First-principles data

Q: What does rev-vdW-DF2 give for the reaction Ru(chd)(CO)2* → Ru(CO)2* + chd* on Al/Ru-terminated RuAl(110) (chd: 1,3-cyclohexadiene) (remark: this method missed its lab check; DFT didn't follow the whole path)?
A: The forward activation barrier from the adsorbed reactant is 1.17 eV.

Q: What does r2SCAN give for an O atom (bonded to 1 In and 2 Ga; 2.30 Å from the defect) at interstitial H (charge +1; as a hydroxyl; nearest metals Ga at 2.3 Å, Ga at 2.6 Å, In at 2.6 Å, In at 3.0 Å and Ga at 3.0 Å) in amorphous In-Ga-Zn-O (In:Ga:Zn = 2:3:1) (remark: not checked against measurements; a learned potential made the glass; without the cell's charged background, about 0.2 eV higher per unit of positive charge; with the core hole its sign may differ)?
A: The initial-state O 1s binding energy relative to the average for oxygen in the defect-free film is 0.50 eV and the initial-state O 1s core-level shift (CLS) from the same atom's binding energy in the pristine structure is 0.04 eV.

Q: What does LAK on r2SCAN geometries give for a Zn atom (bonded to 3 O at 1.86 to 1.93 Å) in amorphous Ga-Zn-O with Ga:Zn = 2:1 (quenched, defect-free, sample ID 8) (remark: such values missed their lab check; a learned potential made the glass)?
A: The ⁶⁷Zn C_Q is 50.3 MHz.

Q: What does r2SCAN ΔSCF on r2SCAN+rVV10 geometries give for a surface Cu atom (bonded to 9 Cu, and to N of the adsorbate; 0.2 Å above the adsorbate-free surface's top heavy atom) beside intact adsorbed SiH2(NHtBu)2 on pristine Cu(111) (adsorbed at a surface density of 0.67 × 10¹⁴ per cm²) (remark: its lab check passed, but had no case like this)?
A: The Cu 2p3/2 core-level binding energy (CLBE, Fermi-level reference, aligned to one measured peak) is 932.58 eV, the Cu 2p3/2 BE shift from the substrate signal is -0.22 eV, the Cu 2p3/2 initial-state shift vs. the substrate line is -0.27 eV and the final-state relaxation term in BE(Cu 2p3/2) − BE(substrate Cu 2p3/2) is 0.05 eV.